| Compound | System | Theory | Remark | Minimum bond distance r_min(Ti–O) [Å] | Longest Ti–O bond length [Å] | Bond length between surface Ti and adsorbate O [Å] |
|---|---|---|---|---|---|---|
| bare r-TiO2(110) (rutile phase) | surface Ti atom (bonded to 5 O, and to O of the adsorbate; 1.3 Å below the adsorbate-free surface's top heavy atom; one of 2 alike) beside reacted acetic acid (split into C2H3O2 (on Ti) and H (on O)), 0.87 nm⁻² coverage | r²SCAN+rVV10 | other products may be lower | 1.93 | 1.96 | 2.04 |